Computed values

Task: estimate the PET-OMat-S (machine-learned potential) result for LaCuAg3Si2 (space group Amm2) (remark: without LO-TO splitting).
Answer: highest optical phonon frequency at Γ 378 cm^-1

Task: estimate the MACE-MPA-0+D3(BJ) (machine-learned potential) result for Sn3As4 (space group P-43m) (2 GPa) (remark: without LO-TO splitting).
Answer: highest optical phonon frequency at Γ 215 cm^-1